We ran DFT (r2SCAN) on the (113) face of BPdRh in Fdd2, No. 43 and found that its surface energy per unit area is 2.0 J m-2.
We ran r2SCAN+rVV10 on the (11-1) face of Cs$_2$PSe$_5$ in P-1, No. 2 and found that its surface energy per unit area is 0.2 J m-2.
We ran DFT (r2SCAN) on the (110) surface of Nb2Si in I4/mcm and found that its surface energy per unit area is 2.8 J m-2.
When the (20-1) face of NiRh$_2$Se$_4$ in C2/m, No. 12 is calculated with r2SCAN+rVV10, the surface energy per unit area is 0.6 J m-2.
When the (100) face of H-type lanthanum disilicate is calculated with DFT (r2SCAN), the surface energy per unit area is 0.8 J m-2.
When the (310) surface of Ca3PbSe4 in Pm-3m is calculated with r2SCAN+rVV10, the surface energy per unit area is 0.7 J m-2.
We ran r2SCAN+rVV10 on the (061) face of CuHf$_2$Si$_4$ in Cmcm, No. 63 and found that its surface energy per unit area is 1.9 J m-2.
When the (001) face of stannite copper cadmium germanium selenide in I-42m, No. 121 is calculated with DFT (r2SCAN) (remark: may be polar), the surface energy per unit area is 0.9 J m-2.
When the (0001) face of NZr$_4$ in P-3m1, No. 164 is calculated with DFT (r2SCAN), the surface energy per unit area is 1.9 J m-2.
When the (101) face of pyroxene-type BiGaO$_3$ is calculated with r2SCAN+rVV10, the surface energy per unit area is 0.9 J m-2.
When the (010) surface of Sc2SiSe in Cmcm is calculated with r2SCAN+rVV10, the surface energy per unit area is 0.5 J m-2.
When the (20-21) surface of Y3Pd2In3 in P-62m is calculated with DFT (r2SCAN), the surface energy per unit area is 1.1 J m-2.
We ran DFT (r2SCAN) on the (10-11) face of CrNbSi in P-62m, No. 189 and found that its surface energy per unit area is 2.5 J m-2.
We ran DFT (r2SCAN) on the (100) face of Ag$_2$PbS$_3$ in P2$_1$/c, No. 14 and found that its surface energy per unit area is 0.1 J m-2.
When the (100) face of Ag$_2$CdS$_2$Se$_2$Si in C2, No. 5 is calculated with DFT (r2SCAN), the surface energy per unit area is 0.3 J m-2.
When the (100) face of tetragonal thallium indium diselenide in I4/mcm, No. 140 is calculated with r2SCAN+rVV10, the surface energy per unit area is 0.3 J m-2.
When the (314) face of Ru$_4$Sc$_3$Ta in I4/mmm, No. 139 is calculated with DFT (r2SCAN), the surface energy per unit area is 2.5 J m-2.
When the (010) face of MnNiSi$_2$ in P2$_1$, No. 4 is calculated with DFT (r2SCAN), the surface energy per unit area is 1.7 J m-2.
We ran DFT (r2SCAN) on the (10-12) face of NOTi$_6$ in P-31c, No. 163 and found that its surface energy per unit area is 2.4 J m-2.
We ran DFT (r2SCAN) on the (221) surface of CoNi3Si8 in Pm-3m (no spin) and found that its surface energy per unit area is 1.5 J m-2.
When the (111) face of Ba$_5$Nb$_2$O$_{11}$ in C2/c, No. 15 is calculated with DFT (r2SCAN), the surface energy per unit area is 0.8 J m-2.
When the (210) surface of VCr8 in I4/mmm is calculated with DFT (r2SCAN), the surface energy per unit area is 2.8 J m-2.
We ran r2SCAN+rVV10 on the (10-11) surface of SbTe2 in P-3m1 (remark: perhaps lowered by a distortion) and found that its surface energy per unit area is 0.2 J m-2.
We ran DFT (r2SCAN) on the (10-12) face of 6H-BaFeO$_3$ and found that its surface energy per unit area is 1.1 J m-2.
When the (111) surface of HfZnAl2 in P4/mmm is calculated with r2SCAN+rVV10, the surface energy per unit area is 1.9 J m-2.
When the (112) face of Hf$_5$O$_2$ in C2/c, No. 15 is calculated with DFT (r2SCAN), the surface energy per unit area is 1.9 J m-2.
We ran DFT (r2SCAN) on the (20-1) face of O$_4$Rb$_2$Zn$_3$ in C2/c, No. 15 and found that its surface energy per unit area is 0.6 J m-2.
When the (11-20) face of C14 Cr$_2$Ta (spin polarisation off) is calculated with DFT (r2SCAN), the surface energy per unit area is 3.5 J m-2.
When the (100) face of Au$_3$In$_4$La in P4/mmm, No. 123 is calculated with r2SCAN+rVV10, the surface energy per unit area is 1.0 J m-2.
When the (0001) face of Nb$_2$TaTe$_8$V in R3m, No. 160 is calculated with DFT (r2SCAN), the surface energy per unit area is 0.0 J m-2.
When the (100) face of CoGa$_2$Y in Cmmm, No. 65 is calculated with r2SCAN+rVV10, the surface energy per unit area is 1.7 J m-2.
When the (201) surface of CaGa4O7 in C2/c is calculated with DFT (r2SCAN), the surface energy per unit area is 1.2 J m-2.